DFT results

PBEsol run on NbZrCAs in P-3m1, no. 164, neutral As_C defect (next to 6 Nb), 32-atom simulation cell finished: average DOS within approximately ±0.4 eV of the Fermi level = 0.257 states/eV per atom
r2SCAN+D3(BJ) run on TiSbTe in C2/m, no. 12, neutral Ti_Te defect, 30-atom cell, chemical potentials of the pure elements (remark: doubtful: it includes the strain energy of another functional's geometry) finished: formation energy = 2.84 eV